Mo3Si in Pm-3n, Hf on Si's site, rich limits set by the pure elements or spontaneous vacancies, ignoring other compounds by r²SCAN (remark: not checked against measurements) → Hf impurity formation energy in the Mo-rich limit, referenced to bulk Hf 0.92 eV, Hf impurity formation energy in the Si-rich limit, referenced to bulk Hf 2.24 eV
InSb, Rh-for-In substitution, each chemical potential set to the energy per atom of the pure element by r2SCAN+rVV10 with HSE06 band edges (remark: an unsure finite-size correction; not checked against measurements) → formation energy (E_F = E_g/2) 1.53 eV, preferred defect charge q with the electron chemical potential at mid-gap 0.00 e
NbN in P-6m2, Be diffusion via vacancies, substituting for N, as a complex with a vacant N site by optB86b-vdW on r2SCAN geometries (remark: not checked against measurements; activation energies built on it missed their lab check) → migration barrier within the (001) plane 3.05 eV, upper limit on the migration energy for diffusion in all three dimensions 5.63 eV, peak energy of the highest impurity–vacancy exchange step, measured from the most strongly bound impurity–vacancy pair 0.66 eV
atomic H on the stepped Rh(211) surface, the most weakly bound atom of an adsorbed layer of 9.9 H atoms/nm² (7 per cell), with the others left on the surface, most stable site by rev-vdW-DF2 → Δz of H from the topmost clean-surface atoms (positive outward) 0.03 angstrom, nearest H–Rh separation 1.84 angstrom, d(H–H) to the nearest other atom of the adlayer 2.73 angstrom, q_Bader(H) -0.10 e
aqueous Ga–P oxidation reaction between H2O2 and the GaCl2(H2O)–PH2 molecular cluster model of GaP, extra explicit H2O: 3, etchant: 1 mol/L, reaction type: multistep oxidation by LC-ωPBE-D3(BJ)/SMD//B3LYP-D4 (remark: this method missed its lab check; the change with temperature is unreliable; B3LYP-D4 and ωB97M-V disagree, so the saddle may be misplaced; the metal has fewer neighbors than in many solids, so may react far more easily than its film; the metal may hold too few waters; ωB97M-V's barriers on metals are below measured ones) → decadic logarithm of the Eyring–Polanyi rate per bond in s⁻¹ at 80 °C with etchant at 1 mol dm⁻³ -5.8
HCHO* dissociation to HCO* + H* on O/Ru(0001) with 11.8 O atoms/nm², surface cell area 1.02 nm² by RPBE//rev-vdW-DF2 (remark: not checked against measurements) → surface reaction energy ΔE, each adsorbate in its own cell -0.02 eV
hydroxylated anatase TiO2(001) at a terminal OH coverage of 4.7 nm⁻², Si atom (bonded to 3 H and N, and to O of the surface) of intact adsorbed trisilylamine, adsorption density 0.78 nm⁻² by PBEsol ΔSCF on r2SCAN+rVV10 geometries (remark: its lab check passed, but had no case like this; the real surface's full reconstruction is left out) → Si 2p3/2 binding energy (referenced to the vacuum level of the adsorbate-free surface, calibrated to one measured line) 106.42 eV
gas-phase dissociative ionization e⁻ + Ru(CO)(tBu-dad) → Ru(CO) + tBu-dad⁺ + 2 e⁻, tBu-dad: 1,4-di-tert-butyl-1,4-diazabutadiene by r2SCAN-D4//ωB97X-D3(BJ) (remark: not checked against measurements; a ground state's spin is unsure) → 0 K thermochemical limit for the reaction 11.07 eV
uncovered (111) face of CoSi2 with a terminal silicon–cobalt–silicon trilayer, O atom (bonded to C and Ti) of intact adsorbed Ti(OMe)4, adsorption density 0.91 nm⁻² by r2SCAN ΔSCF on r2SCAN+rVV10 geometries (remark: its lab check passed, but had no case like this; the hole is probably overscreened in this small cell) → O 1s binding energy (referenced to the Fermi level, calibrated to one measured line) 531.59 eV
elementary step SiH3CH3* → SiH2CH3* + H* on the Co/Si-terminated CoSi(100) surface precovered by 2.6 acac nm⁻², 1.56 nm² cell, acac: acetylacetonate by rev-vdW-DF2 → breaking Si-H bond distance at the TS 2.13 angstrom, magnitude of the TS imaginary frequency with the slab atoms held fixed 385 1/cm, net atomic Bader charges summed over the adsorbate in the transition state -0.08 e, change in forward activation energy on including zero-point energy -0.07 eV
a Ga vacancy near the interface of SiO2 on the polar faces of GaN, 0.6 Å into the GaN from interface 1, the Ga face, (0001), of GaN against SiO2, at a site bonded to 3 N + 1 O by HISS (remark: one site in one model; includes a wider rearrangement of the stack; not converged with the cell's size; the same calculation in HSE06 missed its lab check) → thermodynamic charge-state transition energy (+4/+3) from the valence band top of GaN 0.21 eV, thermodynamic charge-state transition energy (+3/+1) from the valence band top of GaN 1.47 eV
WC in P-6m2, Hf diffusion via vacancies, substituting for W, as a complex with a vacant W site by PBEsol on r2SCAN geometries (remark: not checked against measurements; may not be converged with the cell's size) → vacancy–solute binding energy, positive for attraction 0.56 eV